Computed values

[ωB97M-V/SMD//B3LYP-D4] the first transition state in the aqueous cleavage of the B-O bond of B(OH)2-OSi(OH)3 (a cluster model of borosilicate glass) by F⁻, 6 further explicit waters, etchant at 1 mol/L, associative path; at this point: B-F forms: B–O(leaving group) Wiberg bond index = 0.91, intrinsic atomic orbital partial charge on the central boron atom = 0.92 e, IAO charge on the leaving O = -0.88 e, Wiberg index for the partially formed B-F bond = 0.23